Simulation summary

compound	case	method	remark	a$_{iso}$(⁹¹Zr) [MHz]
m-zirconium dioxide	(V$_{O}$–Mg$_{Zr}$) defect complex, charge -1, spin 1/2, on the O site with 3 Zr at a mean 2.09 Å, about C1 symmetry, nucleus: Zr with 7 O at 2.06 to 2.27 Å, 3.4 Å from the atom with the most spin	r²SCAN on HSE06 geometries	hardly checked against measurements for such a metal; much of the isotropic part may be the PAW potential's error; the isotropic part is numerically unsure by about 3 MHz; the orbital term is left out, and may be large; the isotropic part lacks core polarization; in a test radical the isotropic part was over 25% off the all-electron value	-8.46